Calculated properties

orthorhombic WMoO6 [Pma2] by PBEsol => ΔEf -2.1 eV atom⁻¹
tetragonal RuWVTa [P4mm] by PET-MAD-S 1.6 (machine-learned potential) => lowest zone-center optical phonon frequency (negative if imaginary) 127.6 1/cm